First-principles data

LAK on r2SCAN geometries predicts that an O atom (bonded to 1 In, 1 Ga and 2 Zn; 2.87 Å from the defect) at an O vacancy holding one H (charge +1; as H on metal; the missing O was bonded to 2 In and 1 Ga; nearest metals Ga at 2.0 Å, In at 2.1 Å, In at 2.7 Å, Ga at 3.0 Å and Zn at 3.3 Å) in low-density non-crystalline InGaZnO4 (mass density 5.53 g/cm³) (remark: such values missed their lab check; a learned potential made the glass; the sign means little, as η is near 1) has an oxygen-17 quadrupolar coupling C_Q of 2.91 MHz.